Q: What does r2SCAN+rVV10 give for a Fe-on-Co substitution (site 2 of 3) in La2Co5B4 (No. 69) (on 1 of 15 sublattice sites)?
A: The density of electronic states g(E) within roughly 0.4 eV on either side of the Fermi level is 0.377 states/eV per atom.

Q: What does rSCAN give for Zr2CoNiPd2Ge3 (No. 38)?
A: The density of electronic states g(E) within roughly 0.4 eV on either side of the Fermi level is 0.586 states/eV per atom.

Q: What does r²SCAN give for Ni substituting for Ir in Sr2IrGe (R3m) (14.3% Ni)?
A: The density of electronic states g(E) within roughly 0.4 eV on either side of the Fermi level is 0.764 states/eV per atom.

Q: What does PBEsol+SOC give for ScCrO4 (I41/amd)?
A: The density of electronic states g(E) within roughly 0.4 eV on either side of the Fermi level is 0.407 states/eV per atom, the highest spin moment of any atom is 0.878 μ_B and the magnitude of the largest atomic orbital magnetic moment is 0.014 μ_B.

Task: estimate the LDA result for Sn substituting for Ga (site 2 of 2) in PuGa3 (R-3m) (1 in 24).
Answer: density of electronic states g(E) within roughly 0.4 eV on either side of the Fermi level 1.304 states/eV per atom, total spin moment ms of the cell 0.055 μ_B and highest spin moment of any atom 4.840 μ_B

Q: What does HSE06 give for an As-on-Ge substitution (site 9 of 11) in SnGe11 (No. 1) (on 1 of 33 sublattice sites)?
A: The density of electronic states g(E) within roughly 0.4 eV on either side of the Fermi level is 0.138 states/eV per atom.

Q: What does r²SCAN give for a neutral Sr vacancy in SrAg2InGa (No. 44) (supercell size: 25 atoms)?
A: The density of electronic states g(E) within roughly 0.4 eV on either side of the Fermi level is 0.413 states/eV per atom.

Task: estimate the TM result for a Cu-on-Ni substitution in YNiSi (No. 109) (on 1 of 10 sublattice sites).
Answer: density of electronic states g(E) within roughly 0.4 eV on either side of the Fermi level 0.698 states/eV per atom

Task: estimate the HISS result for a neutral Sb-on-Ti antisite defect in Hf3Ti2Sb3 (No. 193) (supercell size: 32 atoms).
Answer: density of electronic states g(E) within roughly 0.4 eV on either side of the Fermi level 0.555 states/eV per atom

Q: What does rev-vdW-DF2 give for a neutral Au-on-Pd antisite defect (site 2 of 2) in Sr8Pd5Au (No. 82) (supercell size: 28 atoms)?
A: The density of electronic states g(E) within roughly 0.4 eV on either side of the Fermi level is 0.490 states/eV per atom.

Task: estimate the r2SCAN-L result for a neutral Ti vacancy (4-fold site) in Ti8CN4 (R-3m) (26-atom cell).
Answer: density of electronic states g(E) within roughly 0.4 eV on either side of the Fermi level 0.523 states/eV per atom

Task: estimate the WC result for a neutral Ga-on-Sn antisite in La5Ga2Sn (I4/mcm) (32-atom cell).
Answer: density of electronic states g(E) within roughly 0.4 eV on either side of the Fermi level 1.200 states/eV per atom

Task: estimate the r²SCAN result for an In-on-Sn substitution in U2Ir2Sn (No. 127) (25% In substitution).
Answer: density of electronic states g(E) within roughly 0.4 eV on either side of the Fermi level 1.271 states/eV per atom, near-EF spin polarization 49.29 % and highest spin moment of any atom 1.776 μ_B

Task: estimate the LDA result for α-Ti2O3.
Answer: density of electronic states g(E) within roughly 0.4 eV on either side of the Fermi level 0.602 states/eV per atom

Q: What does BEEF-vdW give for ordered VCl1.5Br1.5 (No. 189)?
A: The density of electronic states g(E) within roughly 0.4 eV on either side of the Fermi level is 0.568 states/eV per atom, the near-EF spin polarization is 95.46 % and the highest spin moment of any atom is 1.903 μ_B.

Task: estimate the r2SCAN+rVV10 result for a Pd-on-Co substitution in MgCo2P2 (No. 139) (on 1 of 10 sublattice sites).
Answer: density of electronic states g(E) within roughly 0.4 eV on either side of the Fermi level 0.548 states/eV per atom

Task: estimate the HISS result for a neutral Au-on-Pd antisite in Pd2AuSn4 (R-3m) (28-atom cell).
Answer: density of electronic states g(E) within roughly 0.4 eV on either side of the Fermi level 0.296 states/eV per atom

Task: estimate the HSE06 result for AuAl (No. 62).
Answer: density of electronic states g(E) within roughly 0.4 eV on either side of the Fermi level 0.203 states/eV per atom

Q: What does HSE06 give for a Fe-on-Ru substitution in SrRu2GeAs (No. 107) (on 1 of 10 sublattice sites)?
A: The density of electronic states g(E) within roughly 0.4 eV on either side of the Fermi level is 0.352 states/eV per atom.

Task: estimate the vdW-DF3-opt2 result for a W-on-Nb substitution (site 1 of 3) in ordered Ta1.25Nb0.75C (No. 8) (16.7% W substitution).
Answer: density of electronic states g(E) within roughly 0.4 eV on either side of the Fermi level 0.348 states/eV per atom

Q: What does r2SCAN+rVV10 give for a Se-on-O substitution in tetragonal rutile VO2 (12.5% Se substitution)?
A: The density of electronic states g(E) within roughly 0.4 eV on either side of the Fermi level is 0.275 states/eV per atom, the near-EF spin polarization is 99.46 %, the total spin moment ms of the cell is 4 μ_B and the highest spin moment of any atom is 1.114 μ_B.

Q: What does PBEsol give for Fe3Pt5Ni2 (P2/m)?
A: The density of electronic states g(E) within roughly 0.4 eV on either side of the Fermi level is 0.958 states/eV per atom, the near-EF spin polarization is -30.51 % and the highest spin moment of any atom is 2.976 μ_B.

Task: estimate the BEEF-vdW result for a Ta-on-Mo substitution (site 2 of 2) in WMo2VSe8 (No. 156) (on 1 of 6 sublattice sites).
Answer: density of electronic states g(E) within roughly 0.4 eV on either side of the Fermi level 0.278 states/eV per atom, near-EF spin polarization -10.01 %, total spin moment ms of the cell 2.944 μ_B and highest spin moment of any atom 1.018 μ_B

Task: estimate the vdW-DF3-opt1 result for a neutral Ir vacancy (14-fold site) in Mg2Ir5AlB2 (P4/mbm) (40-atom cell).
Answer: density of electronic states g(E) within roughly 0.4 eV on either side of the Fermi level 0.278 states/eV per atom

Q: What does MS1 give for Au substituting for Si in Y5Si3 (P63/mcm) (1 in 12)?
A: The density of electronic states g(E) within roughly 0.4 eV on either side of the Fermi level is 0.622 states/eV per atom.

Task: estimate the r²SCAN result for a neutral Zr-on-Bi antisite in Zr6RuBi2 (P31m) (27-atom cell).
Answer: density of electronic states g(E) within roughly 0.4 eV on either side of the Fermi level 0.925 states/eV per atom

Q: What does r2SCAN+rVV10 give for an In-on-Ir substitution in Mn2IrRhCo2Al2 (No. 115) (on 1 of 4 sublattice sites)?
A: The density of electronic states g(E) within roughly 0.4 eV on either side of the Fermi level is 0.435 states/eV per atom, the near-EF spin polarization is 36.45 %, the total spin moment ms of the cell is 36.69 μ_B and the highest spin moment of any atom is 3.473 μ_B.

Task: estimate the PBEsol result for a neutral Ag vacancy (5-fold site) in Ca2MgAg3Al4 (No. 115) (supercell size: 30 atoms).
Answer: density of electronic states g(E) within roughly 0.4 eV on either side of the Fermi level 0.524 states/eV per atom

Q: What does HISS give for a neutral Sr self-interstitial in Sr3Pd4Sb4 (No. 71) (supercell size: 33 atoms)?
A: The density of electronic states g(E) within roughly 0.4 eV on either side of the Fermi level is 0.337 states/eV per atom.

Task: estimate the HSE06 result for BaSr2Zn (No. 12).
Answer: density of electronic states g(E) within roughly 0.4 eV on either side of the Fermi level 0.851 states/eV per atom

Task: estimate the HSE06 result for a neutral Cu-on-Ni antisite defect (site 3 of 3) in Y2Ni4CuP3 (No. 115) (supercell size: 40 atoms).
Answer: density of electronic states g(E) within roughly 0.4 eV on either side of the Fermi level 0.319 states/eV per atom

Q: What does HISS give for Ni2GaO4 (I41/amd)?
A: The density of electronic states g(E) within roughly 0.4 eV on either side of the Fermi level is 0.151 states/eV per atom, the near-EF spin polarization is 100 % and the highest spin moment of any atom is 1.493 μ_B.